- GaCl₃ adsorbate on a hydroxylated monoclinic HfO₂(1̄11) surface with terminal and bridging OH coverages of 2.3 and 2.3 per nm², respectively, molecularly adsorbed at 0.76 per nm²: r²SCAN+rVV10 shortest Cl_ads–Hf_surf bond distance 2.74 Å, shortest Ga_ads–O_surf bond distance 1.86 Å, largest-magnitude change in Ga-Cl bond length on adsorption (signed) 0.126 Å